Crystal  Space group  System  Method  Remark  Result
Pt3Pd2Cu  #164  at 9 GPa  r2SCAN  -  near-Fermi-level density of states (DOS, window half-width ≈ 0.2 eV) 1.391 states/eV per atom
Sc5Co4In  P4/mmm  -  mBEEF  doubtful  near-Fermi-level density of states (DOS, window half-width ≈ 0.2 eV) 0.388 states/eV per atom; DOS spin polarization near EF 12.71 %
MgCu2-type YNi2  -  -  optPBE-vdW  -  near-Fermi-level density of states (DOS, window half-width ≈ 0.2 eV) 0.526 states/eV per atom
MoB3  #166  on the lattice of CrB3  rMS-RPBEl  -  near-Fermi-level density of states (DOS, window half-width ≈ 0.2 eV) 0.204 states/eV per atom
HfVW2N2  #38  -  r2SCAN  -  near-Fermi-level density of states (DOS, window half-width ≈ 0.2 eV) 0.525 states/eV per atom
MoPt5  #189  -  PBEsol+SOC  -  near-Fermi-level density of states (DOS, window half-width ≈ 0.2 eV) 1.119 states/eV per atom
NbNiSi  #44  -  BEEF-vdW  -  near-Fermi-level density of states (DOS, window half-width ≈ 0.2 eV) 0.512 states/eV per atom; relative energy vs. the Pnma polymorph 81.98 meV per atom
Sn3ZrO  Pm-3m  -  r2SCAN  -  near-Fermi-level density of states (DOS, window half-width ≈ 0.2 eV) 0.417 states/eV per atom; GH 28.83 GPa; Young's modulus (Voigt–Reuss–Hill average) 78.43 GPa; c11 130.2 GPa; c12 75.46 GPa; c44 29.86 GPa
RuMo5Cu2  #187  -  GAM  -  near-Fermi-level density of states (DOS, window half-width ≈ 0.2 eV) 1.102 states/eV per atom
Au2NiSn  #160  +5.4% shear strain between [1-100] and [0001]  MS0  -  near-Fermi-level density of states (DOS, window half-width ≈ 0.2 eV) 0.554 states/eV per atom; mean Fermi speed 6.196 10⁵ m/s
V4ZrC4  #87  -  N12  -  near-Fermi-level density of states (DOS, window half-width ≈ 0.2 eV) 0.564 states/eV per atom
Zr2PtSi2  #71  -  r2SCAN  -  near-Fermi-level density of states (DOS, window half-width ≈ 0.2 eV) 0.509 states/eV per atom; GH 103.6 GPa; Young's modulus (Voigt–Reuss–Hill average) 259.6 GPa; Poisson's ratio (Voigt–Reuss–Hill average) 0.253; longitudinal sound speed in the polycrystalline material 6.068 km s⁻¹; transverse wave speed cT in a polycrystalline solid 3.489 km s⁻¹